crystal, theory, shortest interatomic distance to W at the equilibrium adsorption site (lowest in energy) [angstrom], "adsorption height at the most stable site, measured from the clean surface's topmost atom [angstrom]", Bader charge q in the most favorable site [e], unsigned Hirshfeld spin moment of the adatom in its ground-state adsorption site [μ_B]
"isolated Ag(ads) on biaxially strained W(110) (ε = −1.5%, compressive)", r2SCAN+rVV10, 2.73, 2.21, -0.17, 0.00